First-principles data

## Fe2Pd4CuPt (Cmmm), at 8 GPa
EAM (force field) results
lowest zone-center optical phonon frequency (negative if imaginary): 58.93 cm-1

## B20 PtAl, shear strain of +0.75% between the [110] and [001] directions
GGA-PBEsol results
lowest zone-center optical phonon frequency (negative if imaginary): 98.57 cm-1

## stannite-type CuMn2InSe4 (I-42m), -2.25% biaxial strain in the (001) plane
B3LYP results
lowest zone-center optical phonon frequency (negative if imaginary): 63.09 cm-1

## NiAs-type CrTe
MACE-MPA-0 (machine-learned potential) results
lowest zone-center optical phonon frequency (negative if imaginary): 98.30 cm-1

## Cs4AuCuAs2 (C2/m), at a pressure of 8 GPa
r²SCAN results
lowest zone-center optical phonon frequency (negative if imaginary): 57.80 cm-1

## YHBrI (P6_3mc), at a pressure of 3 GPa
LDA results
lowest zone-center optical phonon frequency (negative if imaginary): 30.12 cm-1

## AgInSe (Cmcm), fixed KInSe cell
r²SCAN results
lowest zone-center optical phonon frequency (negative if imaginary): -80.18 cm-1

## SrCu2O2 (I41/amd), +0.5% biaxial strain in the (001) plane
GGA-PBEsol results
lowest zone-center optical phonon frequency (negative if imaginary): 53.51 cm-1
average lattice thermal conductivity at room temperature: 2.111 W/mK
lattice thermal conductivity perpendicular to the c axis at room temperature: 1.975 W/mK
lattice thermal conductivity in the c direction at room temperature: 2.383 W/mK
isotopically pure lattice thermal conductivity κ_pure at room temperature, averaged over x, y and z: 2.118 W/mK

## scheelite-type LuVO4 (I4_1/a)
GGA-PBEsol results
lowest zone-center optical phonon frequency (negative if imaginary): 111.2 cm-1

## MAX-phase Ta2GaC, -2.4% biaxial strain parallel to (0001)
r²SCAN results
lowest zone-center optical phonon frequency (negative if imaginary): 62.85 cm-1

## MgCu2HfTe4 (I-42m), -3% biaxial strain in the (001) plane, other dimensions held
r²SCAN results
lowest zone-center optical phonon frequency (negative if imaginary): 35.69 cm-1

## MnNi (Cmmm)
PET-OMat-S (machine-learned potential) results
lowest zone-center optical phonon frequency (negative if imaginary): 145.5 cm-1

## 1T-SiTe2, -1% uniaxial deformation along [11-20]
rVV10 results
lowest zone-center optical phonon frequency (negative if imaginary): 76.71 cm-1

## VPt2Al (Fm-3m)
GGA-PBEsol results
lowest zone-center optical phonon frequency (negative if imaginary): 44.76 cm-1

## TiCr2 (Fd-3m), +3% biaxial strain in the (001) plane
HSEsol results
lowest zone-center optical phonon frequency (negative if imaginary): 230.6 cm-1

## CuVO3 (Cmcm)
r²SCAN results
lowest zone-center optical phonon frequency (negative if imaginary): -101.2 cm-1

## LiCuGa2Se2S2 (C2), +2.4% biaxial strain parallel to (010)
r²SCAN results
lowest zone-center optical phonon frequency (negative if imaginary): 73.77 cm-1

## WO3 (P-42_1m), +1.5% biaxial strain parallel to (001)
r²SCAN results
lowest zone-center optical phonon frequency (negative if imaginary): 25.72 cm-1

## alpha-As2Te3 (C2/m)
rVV10 results
lowest zone-center optical phonon frequency (negative if imaginary): 38.27 cm-1

## Ge7STe6 (R-3m), fixed Sn7STe6 cell
GGA-PBEsol results
lowest zone-center optical phonon frequency (negative if imaginary): -146.6 cm-1

## KClF6 (R-3), +2.25% [11-20] uniaxial strain, lateral dimensions fixed
r²SCAN results
lowest zone-center optical phonon frequency (negative if imaginary): 55.50 cm-1
average electronic part of the relative permittivity: 2.439
long-wavelength refractive index n_∞ averaged over polarisation directions: 1.562

## KSc2NbO6 (R3)
r²SCAN results
lowest zone-center optical phonon frequency (negative if imaginary): 128.2 cm-1
average electronic part of the relative permittivity: 4.234
long-wavelength refractive index n_∞ averaged over polarisation directions: 2.058
birefringence (n_e − n_o): -0.061

## RuGe2 (C2/m)
r²SCAN results
lowest zone-center optical phonon frequency (negative if imaginary): 123.4 cm-1

## BaGa2Te4 (Cccm), fixed SrGa2Te4 cell
GGA-PBEsol results
lowest zone-center optical phonon frequency (negative if imaginary): 21.54 cm-1

## Hf2Ti2CN (Pm)
GGA-PBEsol results
lowest zone-center optical phonon frequency (negative if imaginary): 63.34 cm-1
λ: 0.346
300 K electron mean free path: 5.375 nm

## SiSSe (C2/m), at a pressure of 1 GPa
rVV10 results
lowest zone-center optical phonon frequency (negative if imaginary): 75.01 cm-1

## purple plague (AuAl2), -1.2% biaxial strain parallel to (001)
HSE06 results
lowest zone-center optical phonon frequency (negative if imaginary): 229.5 cm-1

## Bi2O2Se (I4/mmm), shear strain of +3% between the [001] and [110] directions
AM05 results
lowest zone-center optical phonon frequency (negative if imaginary): 49.68 cm-1

## Mg5SSe4 (Immm)
r²SCAN results
lowest zone-center optical phonon frequency (negative if imaginary): 95.36 cm-1
average electronic part of the relative permittivity: 5.584
long-wavelength refractive index n_∞ averaged over polarisation directions: 2.363

## YMnF6 (Fm-3m)
r²SCAN results
remark: doubtful: the run may have ended in a false, metastable or unconverged electronic or spin state
lowest zone-center optical phonon frequency (negative if imaginary): -1366 cm-1

## FrKF2 (R-3m)
r²SCAN results
lowest zone-center optical phonon frequency (negative if imaginary): 66.18 cm-1
average electronic part of the relative permittivity: 2.267
long-wavelength refractive index n_∞ averaged over polarisation directions: 1.506
birefringence (n_e − n_o): -0.032

## CdHgZn2S4 (I-4)
HSE06 results
lowest zone-center optical phonon frequency (negative if imaginary): 51.81 cm-1